Computed values

Calculations on Sb on Si's site in β-Si3N4 (space group P63/m) (charge 0, spin 1/2, about Cs symmetry, nucleus: N with 3 Si at 1.71 to 1.74 Å, 4.54 Å from the atom with the most spin, mean of 2 alike) with PBEsol on HSE06 geometries (remark: this charge is never the stable one) yield an isotropic ¹⁴N hyperfine coupling a of 5.32 MHz, an axial ¹⁴N hyperfine coupling b (A∥ = a + 2b) of 0.42 MHz, a quadrupole coupling eQVzz/h of ¹⁴N of -1.93 MHz and a net spin on the atom (in its Voronoi cell) of 0.010 electrons.